Calculated properties

When Ni3Co3Fe2 [Pmmm] (+2.4% [100] uniaxial strain) is calculated with PBEsol, the density of states within about 0.2 eV of the Fermi energy is 0.866 states/eV per atom, the near-E_F spin polarization is -62.07 % and the maximum local spin moment is 2.687 μB.

When W6Nb [C2/m] ((001) plane strained biaxially by +3%, remaining dimensions unchanged) is calculated with PET-OMAD-S (machine-learned potential), the strain-induced change in total energy is 51.70 meV/atom and the ⟨σ_∥⟩ (tension positive) is 16.32 GPa.

When Ga5AlN5P [Cm] (+1% uniaxial strain along [010]) is calculated with PBE, the volume per atom is 13.0 Å3/atom.

We ran SCAN on TiSiC2 [P63mc] and found that its E_form is -0.21 eV atom⁻¹.

We ran PBEsol on CdZnO2 [P3m1] (remark: without LO-TO splitting) and found that its highest optical phonon frequency at Γ is 536 cm⁻¹.

We ran PET-OMat-S (machine-learned potential) on Sn2Si2CGe3 [R3m] and found that its softest optical mode frequency at q = 0 (negative if unstable) is 35.40 cm⁻¹.

When AlCu2ScO4 [P-3m1] is calculated with WC, the CBM effective mass is 0.58 m0.

We ran PBEsol0 on AlGaInAs3 [P3m1] (-0.75% [11-20] uniaxial strain) and found that its computed bandgap energy is 1.22 eV.

When Si3Ge2Sn [P3m1] (+1.2% biaxial strain in the (0001) plane) is calculated with PBEsol, the volume per atom is 23.7 Å3/atom.

We ran MEAM (force field) on Cu3Au-type Pt3Ti ((001) plane strained biaxially by +2.4%) and found that its softest optical mode frequency at q = 0 (negative if unstable) is 109.8 cm⁻¹.

When BiAuO2 [P4mm] is calculated with WC (remark: doubtful: the average over energy may be far from the value at the Fermi level itself, and can even change the other way), the density of states within about 0.2 eV of the Fermi energy is 0.190 states/eV per atom.

When InAuSe2 [I4/mcm] is calculated with r2SCAN, the E_form is -0.07 eV atom⁻¹.